triclinic RhSi₃P₂ (P1) was studied in DFT (r2SCAN), where its electron density of states mass equals 0.54 m_e, its effective density of conduction states at 300 K equals 9.9e+18 per cm³, its distance to the next conduction band equals 0.71 eV, its hole mass equals 0.56 m_e, its hole density of states mass equals 0.90 m_e and its effective density of valence states at 300 K equals 2.1e+19 per cm³.
Within DFT (r2SCAN), tetragonal Sr₂Au₄Ge₃Bi (P-4m2) is found to have a permittivity at 633 nm (ε1) of -1.4 and a permittivity at 633 nm (ε2) of 12.
hexagonal intermetallic YFe₃ (P6₃/mmc) was studied in DFT (r2SCAN), where its nearest neighbours (Fe–Fe) equals 2.46 Å and its nearest neighbours (Y–Fe) equals 2.99 Å.
tetragonal LaPd₂GeSi (I4mm) was studied in DFT (r2SCAN), where its formation energy equals -0.92 eV per atom.
orthorhombic intermetallic CaAu₂In₃ (Pmc2₁) was studied in DFT (r2SCAN), where its electrons per atom (filled shells, Au 5d) equals 9.6, its band centre from the Fermi level (filled shells, Au 5d) equals -5.04 eV, its electrons per atom (filled shells, In 5s) equals 1.3, its band centre from the Fermi level (filled shells, In 5s) equals -5.35 eV, its electrons per atom (filled shells, In 5p) equals 2.2 and its band centre from the Fermi level (filled shells, In 5p) equals -3.28 eV.
Within r2SCAN+rVV10 shifted to the HSE06 gap, monoclinic RbBSe₃ (P2₁/c) is found to have a refractive index at long wavelengths of 2.24, an electronic permittivity of 5.00, a refractive index at 589 nm of 2.37, a birefringence at long wavelengths of 0.379, a birefringence at 589 nm of 0.510 and an onset of direct absorption at 1 per μm of 2.77 eV.
Within DFT (r2SCAN), cubic yttrium cobalt carbide YCo₃C (Pm-3m) is found to have a nearest neighbours (Co–C) of 1.98 Å and a nearest neighbours (Y–Co) of 2.80 Å.
La3Zn2In (Cmmm) was studied in DFT (r2SCAN), where its unscreened plasma energy of free electrons equals 3.35 eV, its least unscreened plasma energy over polarisations equals 3.05 eV, its lowest plasmon equals 11.56 eV, its plasmonic quality −ε1/ε2 at 633 nm equals 0.21, its sunlight absorbed by an opaque piece equals 39 % and its daylight through a 10 nm film equals 22 %.
Within r2SCAN shifted to the HSE06 gap, monoclinic Ce(AsO₄)Cl (C2/m) is found to have a refractive index at long wavelengths of 2.10, an electronic permittivity of 4.39, a refractive index at 589 nm of 2.30, a birefringence at long wavelengths of 0.250, a birefringence at 589 nm of 0.396 and an onset of direct absorption at 1 per μm of 2.59 eV.
Within DFT (r2SCAN), orthorhombic intermetallic Fe₅Rh₃ (Cmmm) is found to have a states at the Fermi level of 0.28 per eV per atom.
ScZrCu (I4mm) was studied in DFT (r2SCAN), where its mean Bader charge (Sc) equals 1.25 e, its mean Bader charge (Zr) equals 0.15 e and its mean Bader charge (Cu) equals -1.40 e.
Within DFT (r2SCAN), Ag6TeO6 (R-3) is found to have a mean electron effective mass of 0.58 electron masses.
Within DFT (r2SCAN), cubic intermetallic IrPdAl₂ (Fm-3m) is found to have a colour CIELAB (L*) of 76, a colour CIELAB (a*) of 9, a colour CIELAB (b*) of 18 and a colour CIELAB (C*) of 20.
Within r2SCAN shifted to the HSE06 gap, monoclinic potassium samarium erbium oxide K₃Sm₂ErO₆ (C2/m) (remark: 4f levels left out) is found to have an onset of direct absorption at 1 per μm of 5.51 eV, a theoretical onset above band gap of 0.14 eV, an onset of direct absorption at 10 per μm of 5.69 eV, a direct absorption at 589 nm of 0.00 per μm and an efficiency of an ideal solar cell 0.5 μm thick by direct absorption of 0.0 %.
Within DFT (r2SCAN), orthorhombic gallium titanium vanadium selenide GaTi₂V₂Se₈ (Imm2) is found to have an electron density of states mass of 0.91 m_e, an effective density of conduction states at 300 K of 2.2e+19 per cm³, a distance to the next conduction band of its spin of 0.23 eV, a hole mass of 4.4 m_e, a hole density of states mass of 5.0 m_e and an effective density of valence states at 300 K of 2.8e+20 per cm³.
cubic potassium rhenium chloride KReCl₆ (F-43m) was studied in hybrid DFT (HSE06), where its theoretical band gap equals 0.59 eV.
monoclinic titanium tin oxide Ti₉SnO₂₀ (C2/m) was studied in DFT (r2SCAN), where its bulk over shear modulus equals 1.98, its longitudinal sound speed equals 8.62 km/s, its transverse sound speed equals 4.74 km/s, its mean sound speed equals 5.28 km/s, its Debye temperature equals 716 K and its minimum lattice thermal conductivity equals 2.1 W/(m K).
rhombohedral zinc indium telluride Zn₃In₂Te₆ (R3) was studied in r2SCAN+rVV10, where its hole mass (in the ab plane) equals 1.1 m_e and its hole mass (along c) equals 0.72 m_e.
monoclinic intermetallic Ba₂Pd₂Sn (C2/c) was studied in DFT (r2SCAN) (remark: metallic, and in good metals electrons carry most of the heat), where its bulk over shear modulus equals 2.63, its longitudinal sound speed equals 3.17 km/s, its transverse sound speed equals 1.59 km/s, its mean sound speed equals 1.79 km/s, its Debye temperature equals 175 K and its minimum lattice thermal conductivity equals 0.38 W/(m K).
orthorhombic intermetallic Y₆Ag₅Al (Cmmm) was studied in DFT (r2SCAN), where its bulk modulus equals 71 GPa.
orthorhombic intermetallic ScNiGa₃ (Pnma) was studied in DFT (r2SCAN), where its reflectance (450 nm) equals 54 %, its reflectance (550 nm) equals 49 %, its reflectance (633 nm) equals 53 % and its reflectance (650 nm) equals 54 %.
Within hybrid DFT (HSE06), monoclinic CaMn(PO₄)₂ (C2/m) is found to have a theoretical least direct gap of 3.11 eV.
monoclinic RbSbBr₆ (C2/c) was studied in r2SCAN+rVV10, where its formation energy equals -0.91 eV per atom.
Within DFT (r2SCAN), rhombohedral intermetallic BaSr₂Al₉ (R-3m) is found to have a resistivity times mean free path along worst axis of 19.7 ×10⁻¹⁶ Ω m².